- α-cristobalite SiO₂(101) slab with a single-silanol surface coverage of 4.9 per nm², ordered monolayer of the silanetriol C8H20O3Si (O-H* + R-Si(OH)3 → O-Si(OH)2R* + H2O, R = octyl), 2-molecule cell, 4.9 molecules/nm²: rev-vdW-DF2 (remark: not checked against measurements; the silanes aren't cross-linked) reaction energy per molecule (from the uncoated surface and the gas, negative if favourable) -1.26 eV, reaction energy per area (from the uncoated surface and the gas, negative if favourable) -6.2 eV/nm²
- amine-functionalized monoclinic HfO₂(001) bearing 3.8 bridging NH₂ and 3.8 bridging OH groups per square nanometer, C atom (bonded to 2 H, C and S) of intact adsorbed EtSH, surface coverage 0.95 nm⁻²: PBEsol ΔSCF on r²SCAN+rVV10 geometries (remark: not checked against measurements; the surface is metastable, as it has a lower form) core-level C 1s binding-energy shift (relative to C bonded to 2 H, C and S in gaseous EtSH) -0.96 eV
- interstitial hydrogen in amorphous indium gallium zinc oxide (In:Ga:Zn = 4:1:1), q = -1, hydroxyl, d(O–In) = 2.14, 2.27 Å, d(O–Zn) = 2.21 Å, d(H···O) = 1.89 Å to the next O: r2SCAN meta-GGA (remark: a learned potential made the glass; this method's wavenumbers just missed their lab check) harmonic O-H stretch wavenumber 3330 cm-1, O-H bond length 0.984 Å, Bader charge of H 0.58 e
- calcium- and silicon-codoped wurtzite Al₀.₆₇Sc₀.₃₃N, with 8.33% and 8.33% of cation sites occupied, respectively, no applied stress, one SQS realization with cell contents Al₂₄Sc₁₆Si₄Ca₄N₄₈, uniformly poled (one domain): GGA-PBEsol (remark: not checked against measurements) elastic constant C11 261 GPa, elastic constant C12 141 GPa, elastic constant C13 124 GPa, elastic constant C33 161 GPa, elastic constant C44 87 GPa
- elemental silicon (Si), Nᵢ–Sb(Si), charge +2, Cs symmetry, local vibrational mode: the 2nd highest of 2: RPBE at r²SCAN's lattice harmonic wavenumber (64-site cell, one k-point) 839 cm-1
- hydrogenated amorphous silicon carbonitride (SiCN:H) with 39% H (modelled as Si36N22C28H54), reaction Si-C + HCl → Si-Cl + H-C of one molecule with one Si-C bond, at one 1.87 Å bond picked as typical, with the attacked Si bonded to 1 N and 3 C, and the leaving C to 2 H and 2 Si at angles of 105°, 113° and 117° to the bond: transition-state theory on r²SCAN+rVV10 (remark: not checked against measurements; the glass is a bond-switching model; may be several orders of magnitude too high; the highest of 2 saddles; no tunnelling or back reaction) log10 of the rate constant in s⁻¹ (once the molecule is beside the bond, 25 °C) -26.3, log10 of the rate per bond in s⁻¹ (in equilibrium with the gas at 1 bar, 25 °C) -26.8
- Si-substituted Pbca ZrO₂ (antipolar orthorhombic), Si/(all cations) = 3.12%, zero pressure, one Zr₃₁SiO₆₄ SQS: r²SCAN+rVV10 effective coordination number of Si 4.7, mean bond length of Si 1.767 Å, effective coordination number of Zr 6.8, mean bond length of Zr 2.147 Å, effective coordination number of O 3.3, mean bond length of O 2.122 Å
- an isolated pair of neutral Cr and Sn atoms, lowest electronic state found, spin-unrestricted: scalar-relativistic Hartree-Fock (remark: unlike r2SCAN's) net number of unpaired spins (0.5 Å apart) 2, net number of unpaired spins (1 Å apart) 4, net number of unpaired spins (1.1 Å apart) 6, net number of unpaired spins (1.2 Å apart) 6, net number of unpaired spins (2 Å apart) 8, net number of unpaired spins (2.2 Å apart) 8
- amorphous Al2O3 with 7.2 OH per nm², MoO2Br2 adsorbed on a full inhibitor layer of acetic acid (bound by AcOH + OH* → C2H3O2* + H2O; 5.4 per nm²), 1.11 nm² cell: transition-state theory on ωB97M-V//r²SCAN+rVV10 (remark: not checked against measurements; one patch of a glass that a learned potential made; the reference layer relaxed to a lower form; the slab has a lower form; with estimated vibrations) Arrhenius activation energy of molecular desorption (400 °C) 1.05 eV, log10 of the rate constant of molecular desorption in s⁻¹ (250 °C) 7.5, log10 of the rate constant of molecular desorption in s⁻¹ (400 °C) 9.8, log10 of the rate constant of molecular desorption in s⁻¹ (550 °C) 11.2
- SiMeCl3 adsorbed on bare Ir(111), coverage 0.98 per nm², reacted: split into SiCH3Cl2 (on Ir) and Cl (on Ir), 1 Si-Cl bond opened: vdW-DF2 (remark: the same calculation in r2SCAN+rVV10 missed its lab check; other products may be lower) reactive adsorption energy from the gas (negative if exothermic) -0.91 eV
- gallium-doped Hf₀.₇₅Zr₀.₂₅O₂, monoclinic P21/c polymorph, 6.25% cation-site substitution, 1.56% of O sites vacant as compensation, zero pressure, one Hf₂₃Zr₇Ga₂O₆₃ SQS: r²SCAN+rVV10 mean Bader charge of Ga 2.00 e, mean Bader charge of Hf 2.72 e, mean Bader charge of Zr 2.68 e, mean Bader charge of O -1.35 e
- dipolar dissociation (DD) channel e⁻ + GeF₃Cl → Cl⁻ + [GeF₃]⁺ + e⁻ (gas phase): r²SCAN-D4//ωB97X-D3(BJ) (remark: not checked against measurements) thermochemical threshold energy at 0 K 10.55 eV